DFT results

4H-silicon carbide, carbon monovacancy (V_C), 4H phase, carbon k position, net charge +2 on the defect
functional: HSE06 (partly with r2SCAN force constants) + T-matrix
remark: not checked against measurements; the defect's scattering is probably a little low; a weak resonance can come from the cell's size; from a small supercell, whose images affect the defect strongly; a lower structure may have been missed; this charge state may not be the stable one
resonant frequency of phonon–defect scattering: 4.8 THz